First-principles data

With r²SCAN+rVV10, we obtain for CsInAs (No. 71) an enthalpy of formation of -0.5 eV per atom. With DD-RSH-CAM with spin-orbit coupling, we obtain for Ag3ZnO4 (No. 166) a theoretical band gap of 1.1 eV. With r2SCAN meta-GGA, we obtain for Zr2CN (P4/mmm) a bulk elastic modulus of 249 GPa. Calculations on LiCuO2 (No. 166) with r2SCAN meta-GGA yield a bulk elastic modulus of 134 GPa. With r²SCAN+rVV10, we obtain for scheelite ErVO4(001) surface (remark: 4f levels left out) a χ (semilocal DFT) of 4.63 eV and an ionisation potential from a semi-local functional of 7.68 eV. With a search for surface states (r²SCAN), we obtain for MgSi4O9 (No. 2) a theoretical energy range of the band gap covered by surface states of 0.71 eV, a theoretical band gap narrowing due to occupied surface states of 0.43 eV and a theoretical band gap narrowing due to unoccupied surface states of 0.28 eV. With r²SCAN+D4, we obtain for Hf3SbS (P4/nmm) an elastic shear modulus of 58 GPa and an elastic modulus of 144 GPa. Calculations on Fe2Co3NiCuTe (R-3m) with r2SCAN meta-GGA yield an enthalpy of formation of -0.1 eV per atom. Calculations on KCu3Ni3Ga(P2O7)4 (No. 1) with r²SCAN+U yield a calculated density of 4.03 g/cm³. With r²SCAN+rVV10, we obtain for KHf12B16Bi7 (R3m) a calculated density of 10.93 g/cm³, an energy relative to competing phases of 52 meV per atom, an E_coh of 6.32 eV per atom and a total DOS at the Fermi energy of 0.19 per eV per atom. With r2SCAN meta-GGA, we obtain for SrHf3N4 (R-3m) (face: (0 1 8)) a surface energy of the most stable (018) termination of 1.26 J m-2 and a work function Φ of the (018) surface (lowest-energy termination) of 2.15 eV. Calculations on SrSn3O4 (No. 190) with HSE06 hybrid DFT yield a net magnetization of 0.0 μ_B/atom. With r2SCAN meta-GGA, we obtain for Sr2Au2O7 (No. 74) an elastic shear modulus of 64 GPa and an elastic modulus of 167 GPa. With r2SCAN meta-GGA, we obtain for Ta4Ga2C3 (P-3m1) an elastic shear modulus of 102 GPa and an elastic modulus of 262 GPa. With r2SCAN meta-GGA, we obtain for a neutral oxygen-site vacancy in Ba2V2O7 (No. 2) a change in total supercell magnetisation on introducing a vacancy of 0.00 μ_B. With r²SCAN+U, we obtain for Sn8W8O33 (No. 1) a bulk elastic modulus of 79 GPa.